DFT results

monoclinic CuBiBr2I2 (P2/m, monoclinic), at 6 gigapascals / PBE+D3(BJ) / electron effective mass 0.36 electron masses
AsNbO4 (Pna21) / DFT (PBEsol) / volume 13.1 Å³ per atom
monoclinic Mn3Fe3Ga2 (C2/m, monoclinic), +0.8% equibiaxial strain in (010) / optB86b-vdW / density of states within about 0.2 eV of the Fermi level 0.931 states/eV per atom / spin polarisation near the Fermi level 1.74 % / largest spin moment on one atom 1.903 μB
tetragonal Zr4CrC2N3 (I4/mmm, tetragonal), same cell size and shape as Zr4TiC2N3 / r2SCAN meta-GGA / spin polarisation near the Fermi level 6.61 %